Task: estimate the ωB97X-D3(BJ) result for the reactant complex of the gas-phase reaction Al(CH3CH(CH3)O)(CH3)2 + Si(OOH)(OSiH3)3 → Al(OOSi(OSiH3)3)(CH3CH(CH3)O)(CH3) + CH4 (singlet; second reactant: a molecular model of a hydroperoxide; surface modeled: silica).
Answer: H–C separation for the bond created by the reaction 2.52 Å and MBO of the H–C bond that forms in the reaction 0.02

Q: What does ωB97X-D3(BJ) give for the transition state of the gas-phase reaction Ru(C2H5)Cp(CO)2 + SiH(OSiH3)3 → Ru(Si(OSiH3)3)Cp(CO)2 + C2H6 (singlet path; second reactant: a molecular model of a hydride; surface modeled: silica)?
A: The incipient H–C bond distance is 1.55 Å and the Mayer bond index for the forming H-C bond is 0.28.

Task: estimate the ωB97X-D3(BJ) result for the reactant complex of the gas-phase reaction HfCp2Cl2 + Si(NH2)4 → Hf(NHSi(NH2)3)CpCl2 + CpH (singlet; second reactant: a molecular model of an amino group; surface modeled: silicon nitride).
Answer: H–C separation for the bond created by the reaction 3.14 Å and MBO of the H–C bond that forms in the reaction 0.00

Task: estimate the ωB97X-D3(BJ) result for the product complex of the gas-phase reaction Ru(EtCp)(dmpd) + Si(NH2)4 → Ru(NHSi(NH2)3)(dmpd) + EtCpH (singlet; second reactant: a molecular model of an amino group; surface modeled: silicon nitride; EtCpH: 1-ethylcyclopentadiene, dmpd: 2,4-dimethylpentadienyl).
Answer: H–C separation for the bond created by the reaction 1.10 Å and MBO of the H–C bond that forms in the reaction 0.89

Q: What does ωB97X-D3(BJ) give for the transition state of the gas-phase reaction HfCp2Cl2 + SiH3NHSiH3 → Hf(N(SiH3)2)CpCl2 + CpH (singlet path; second reactant: a molecular model of an imide bridge; surface modeled: silicon nitride)?
A: The incipient H–C bond distance is 1.33 Å and the Mayer bond index for the forming H-C bond is 0.57.

Task: estimate the ωB97X-D3(BJ) result for the product complex of the gas-phase silylation Ru(CH3)Cp(CO)2 + SiH4 → Ru(SiH3)(CH3)(CO)2 + CpH (singlet).
Answer: H–C separation for the bond created by the reaction 1.10 Å and MBO of the H–C bond that forms in the reaction 0.95

Task: estimate the ωB97X-D3(BJ) result for the gas-phase reaction Ru(cyclo[CHCHCHCHN])(EtCp) + Si(OH)(NH2)3 → Ru(cyclo[CHCHCHCHN])(OSi(NH2)3) + EtCpH (second reactant: a molecular model of a silanol on nitride; surface modeled: silicon nitride; EtCpH: 1-ethylcyclopentadiene).
Answer: length of the newly formed H–C bond in the second product 1.11 Å and Mayer bond order of the new H-C bond in the second product 0.92

Q: What does ωB97X-D3(BJ) give for the reactant complex of the gas-phase reaction Al(CH3CH(CH3)O)(CH3)2 + Si(OH)(NH2)3 → Al(CH3CH(CH3)O)(OSi(NH2)3)(CH3) + CH4 (singlet; second reactant: a molecular model of a silanol on nitride; surface modeled: silicon nitride)?
A: The H–C separation for the bond created by the reaction is 3.91 Å and the MBO of the H–C bond that forms in the reaction is 0.00.

Task: estimate the ωB97X-D3(BJ) result for the product complex of the gas-phase reaction Hf(CH3O)(MeCp)2(CH3) + HOSiH2OSiH2OH → Hf(OSiH2OSiH2OH)(CH3O)(MeCp)(CH3) + MeCpH (singlet; second reactant: a molecular model of a pair of neighbouring silanols; surface modeled: silica; MeCpH: 1-methylcyclopentadiene).
Answer: H–C separation for the bond created by the reaction 1.10 Å and MBO of the H–C bond that forms in the reaction 0.90

Task: estimate the ωB97X-D3(BJ) result for the reactant complex of the gas-phase protolysis Ir(EtCp)(cod) + HCOOH → Ir(HCOO)(cod) + EtCpH (singlet; EtCpH: 1-ethylcyclopentadiene, cod: 1,5-cyclooctadiene).
Answer: H–C separation for the bond created by the reaction 2.87 Å and MBO of the H–C bond that forms in the reaction 0.00

Q: What does ωB97X-D3(BJ) give for the transition state of the gas-phase reaction HfCp2Cl2 + SiF(OH)(OSiH3)2 → Hf(OSiF(OSiH3)2)CpCl2 + CpH (singlet path; second reactant: a molecular model of a silanol beside a fluoride; surface modeled: silica)?
A: The incipient H–C bond distance is 1.38 Å and the Mayer bond index for the forming H-C bond is 0.50.

Q: What does ωB97X-D3(BJ) give for the In(CH<sub>3</sub>)<sub>3</sub> + SiHCl<sub>3</sub> → In(SiCl<sub>3</sub>)(CH<sub>3</sub>)<sub>2</sub> + CH<sub>4</sub> silylation transition state in the gas phase (singlet path)?
A: The incipient H–C bond distance is 1.54 Å and the Mayer bond index for the forming H-C bond is 0.35.

Q: What does ωB97X-D3(BJ) give for the transition state of the gas-phase reaction CoCp(CO)2 + Si(OH)(NH2)3 → Co(OSi(NH2)3)(CO)2 + CpH (triplet path; second reactant: a molecular model of a silanol on nitride; surface modeled: silicon nitride) (remark: another of the model's groups binds in the highest saddle, which may lie too low)?
A: The incipient H–C bond distance is 1.33 Å and the Mayer bond index for the forming H-C bond is 0.56.

Task: estimate the ωB97X-D3(BJ) result for the gas-phase reaction CoCp(CO)2 + Si(OH)4 → Co(OSi(OH)3)(CO)2 + CpH (second reactant: a molecular model of a silanol, in a model with no Si-H; surface modeled: silica).
Answer: length of the newly formed H–C bond in the second product 1.11 Å and Mayer bond order of the new H-C bond in the second product 0.92

Task: estimate the ωB97X-D3(BJ) result for the gas-phase reaction Al(CH3)3 + Si(OH)(CH3)(OSiH3)2 → Al(OSi(CH3)(OSiH3)2)(CH3)2 + CH4 (second reactant: a molecular model of a silanol beside a methyl; surface modeled: a low-k organosilicate).
Answer: length of the newly formed H–C bond in the second product 1.10 Å and Mayer bond order of the new H-C bond in the second product 1.00

Task: estimate the ωB97X-D3(BJ) result for the transition state of the gas-phase silylation Rh(CH2CHCHCH2)Cp + SiH4 → Rh(CH2CHCHCH2)(SiH3) + CpH (singlet path).
Answer: incipient H–C bond distance 1.58 Å and Mayer bond index for the forming H-C bond 0.35

Task: estimate the ωB97X-D3(BJ) result for the transition state of the gas-phase reaction Hf(CH3O)3Cp + Si(OH)(CH3)(OSiH3)2 → Hf(OSi(CH3)(OSiH3)2)(CH3O)3 + CpH (singlet path; second reactant: a molecular model of a silanol beside a methyl; surface modeled: a low-k organosilicate) (remark: another of the model's groups binds in the highest saddle, which may lie too low).
Answer: incipient H–C bond distance 1.39 Å and Mayer bond index for the forming H-C bond 0.51

Q: What does ωB97X-D3(BJ) give for the product complex of the gas-phase silylation Ir(MeCp)(chd) + SiH4 → Ir(SiH3)(chd) + MeCpH (singlet; MeCpH: 1-methylcyclopentadiene, chd: 1,3-cyclohexadiene)?
A: The H–C separation for the bond created by the reaction is 1.10 Å and the MBO of the H–C bond that forms in the reaction is 0.95.

Q: What does ωB97X-D3(BJ) give for the gas-phase reaction Al(CH3)3 + SiF(OH)(OSiH3)2 → Al(OSiF(OSiH3)2)(CH3)2 + CH4 (second reactant: a molecular model of a silanol beside a fluoride; surface modeled: silica)?
A: The length of the newly formed H–C bond in the second product is 1.10 Å and the Mayer bond order of the new H-C bond in the second product is 1.00.

Q: What does ωB97X-D3(BJ) give for the product complex of the gas-phase reaction Ru(C2H5)Cp(CO)2 + Si(NH2)4 → Ru(NHSi(NH2)3)(C2H5)(CO)2 + CpH (singlet; second reactant: a molecular model of an amino group; surface modeled: silicon nitride)?
A: The H–C separation for the bond created by the reaction is 1.10 Å and the MBO of the H–C bond that forms in the reaction is 0.88.

Q: What does ωB97X-D3(BJ) give for the transition structure for OsO<sub>2</sub>(CH<sub>3</sub>O)(OH) formation by gas-phase addition of CH<sub>4</sub> to OsO<sub>4</sub> (singlet path)?
A: The length of the breaking H–C bond is 1.40 Å, the MBO(H–C) for the breaking bond is 0.49, the incipient H–O bond distance is 1.18 Å, the Mayer bond index for the forming H-O bond is 0.51, the incipient C–O bond distance is 2.11 Å and the Mayer bond index for the forming C-O bond is 0.36.

Q: What does ωB97X-D3(BJ) give for the transition state of the gas-phase reaction HfCp2Cl2 + B(OH)(OSiH3)2 → Hf(OB(OSiH3)2)CpCl2 + CpH (singlet path; second reactant: a molecular model of boron's hydroxyl; surface modeled: silica)?
A: The incipient H–C bond distance is 1.36 Å and the Mayer bond index for the forming H-C bond is 0.54.

Q: What does ωB97X-D3(BJ) give for the transition state of the gas-phase reaction MoH2Cp2 + Si(OH)4 → MoH2(OSi(OH)3)Cp + CpH (singlet path; second reactant: a molecular model of a silanol, in a model with no Si-H; surface modeled: silica)?
A: The incipient H–C bond distance is 1.35 Å and the Mayer bond index for the forming H-C bond is 0.54.

Task: estimate the ωB97X-D3(BJ) result for the reactant complex of the gas-phase protolysis Ir(MeCp)(cod) + HCl → Ir(cod)Cl + MeCpH (singlet; MeCpH: 1-methylcyclopentadiene, cod: 1,5-cyclooctadiene).
Answer: H–C separation for the bond created by the reaction 2.72 Å and MBO of the H–C bond that forms in the reaction 0.00

Q: What does ωB97X-D3(BJ) give for the reactant complex of the gas-phase reaction HfCp2Cl2 + B(OH)(OSiH3)2 → Hf(OB(OSiH3)2)CpCl2 + CpH (singlet; second reactant: a molecular model of boron's hydroxyl; surface modeled: silica)?
A: The H–C separation for the bond created by the reaction is 3.21 Å and the MBO of the H–C bond that forms in the reaction is 0.00.

Task: estimate the ωB97X-D3(BJ) result for the product complex of the gas-phase protolysis NiCp2 + HI → NiCpI + CpH (triplet).
Answer: H–C separation for the bond created by the reaction 1.10 Å and MBO of the H–C bond that forms in the reaction 0.91

Task: estimate the ωB97X-D3(BJ) result for the product complex of the gas-phase reaction Hf(CH3O)(MeCp)2(CH3) + Si(OH)(NH2)3 → Hf(OSi(NH2)3)(CH3O)(MeCp)(CH3) + MeCpH (singlet; second reactant: a molecular model of a silanol on nitride; surface modeled: silicon nitride; MeCpH: 1-methylcyclopentadiene).
Answer: H–C separation for the bond created by the reaction 1.11 Å and MBO of the H–C bond that forms in the reaction 0.90

Q: What does ωB97X-D3(BJ) give for the saddle point for the gas-phase Al(CH<sub>3</sub>)<sub>2</sub>Cl + CH<sub>3</sub>OH → Al(CH<sub>3</sub>O)(CH<sub>3</sub>)Cl + CH<sub>4</sub> protonolysis reaction (singlet path)?
A: The incipient H–C bond distance is 1.47 Å and the Mayer bond index for the forming H-C bond is 0.39.

Task: estimate the ωB97X-D3(BJ) result for the transition state of the gas-phase protolysis Pt(MeCp)(CH3)3 + HCl → Pt(CH3)3Cl + MeCpH (singlet path; MeCpH: 1-methylcyclopentadiene).
Answer: incipient H–C bond distance 1.87 Å and Mayer bond index for the forming H-C bond 0.10

Task: estimate the ωB97X-D3(BJ) result for the saddle point for the gas-phase Rh(CH<sub>2</sub>CHCH<sub>2</sub>)<sub>3</sub> + HCOOH → Rh(CH<sub>2</sub>CHCH<sub>2</sub>)<sub>2</sub>(HCOO) + CH<sub>3</sub>CHCH<sub>2</sub> protonolysis reaction (singlet path).
Answer: incipient H–C bond distance 1.47 Å and Mayer bond index for the forming H-C bond 0.37

Task: estimate the ωB97X-D3(BJ) result for the transition state of the gas-phase protolysis Pt(MeCp)(CH3)3 + N2H4 → Pt(NH2NH)(MeCp)(CH3)2 + CH4 (singlet path).
Answer: incipient H–C bond distance 1.40 Å and Mayer bond index for the forming H-C bond 0.49

Q: What does ωB97X-D3(BJ) give for the transition state of the gas-phase protolysis SiH(CH3)3 + N2H4 → SiH(CH3)2(NHNH2) + CH4 (singlet path)?
A: The incipient H–C bond distance is 1.58 Å and the Mayer bond index for the forming H-C bond is 0.38.